At the GGA-PBEsol level, the band of the rock of CH3 bonded to N (mixed with the antisymmetric deformation of CH3 bonded to N; the highest in wavenumber of 3 such; one mode per cell) at the reacting site after the step SiMe3(NMe2) → SiMe3* + NMe2* on pristine β-Si3N4(0001) (supercell cross-section 1.5 nm²) (remark: not checked against measurements; the product may have lower forms; rough, from few k-points) shows a per-cell infrared absorption intensity summed over x and y in the surface plane of 26 km/mol.

At the GGA-PBEsol level, the band of the scissor of CH2 bonded to two C (mixed with the bend of CH bonded to two C and Ir; C-C stretch of CH bonded to two C and Ir; 5 modes per cell) at the reacting site after the step O-H* + Ir(EtCp)(cod) → O-Ir(cod)* + EtCpH (cod = 1,5-cyclooctadiene) on hydroxylated α-cristobalite SiO2(101) (single silanols, 4.9 OH/nm²) (supercell cross-section 1.6 nm²) (remark: not checked against measurements; another conformer than in r2SCAN+rVV10; the product may have lower forms; rough, from few k-points) shows a per-cell infrared absorption intensity summed over x and y in the surface plane of 19 km/mol.

At the rev-vdW-DF2 level, the band of the scissor of NH2 bonded to Ge (one mode per cell) at the reacting site after the step NH3(g) → NH2* + H* (at neighbouring atoms of two dimers in one row (bare Ge and bare Ge)) on clean 2×1-reconstructed Si(001) surface (supercell cross-section 2.4 nm²) (remark: not checked against measurements; the product may have lower forms) shows an infrared intensity per cell for polarization perpendicular to the surface of 5.3 km/mol.

At the r2SCAN+rVV10 level, the band of the twist of CH2 bonded to C and Ga (mixed with the rock of CH3 bonded to C; the higher in wavenumber of 2 such; one mode per cell) at the reacting site after the step O-H* + GaEt3 → O-GaEt2* + C2H6 on hydroxylated monoclinic HfO2(-111), with 2.3 terminal OH and 2.3 bridging OH per nm² (1.3 nm² cell) (remark: not checked against measurements; the product may have lower forms) shows an infrared intensity per cell for polarization perpendicular to the surface of 0.4 km/mol.

At the rev-vdW-DF2 level, the band of the torsion of OH bonded to Ga (mixed with the Ga-O stretch of O bonded to two Ga and two Zn; one mode per cell) at the reacting site before the step O-H* + O-ZnEt* → (O)2Zn* + C2H6 (earlier: ZnEt2 binds at O-H and loses Et as C2H6) on InGaZnO4 (amorphous, surface OH: 6.9 nm⁻²) (supercell cross-section 1.2 nm²) (remark: not checked against measurements; one small patch, and a learned potential made the glass) shows an infrared intensity per cell for polarization perpendicular to the surface of 2.7 km/mol.

At the GGA-PBEsol level, the band of the skeletal bend at N bonded to two C and two Mo (mixed with the rock of CH3 bonded to N; the higher in wavenumber of 2 such; one mode per cell) at the reacting site after the step SiMe3(NMe2) → SiMe3* + NMe2* on pristine Mo(110) (supercell cross-section 1.1 nm²) (remark: not checked against measurements; the product may have lower forms) shows an infrared intensity per cell for polarization perpendicular to the surface of 0.0 km/mol.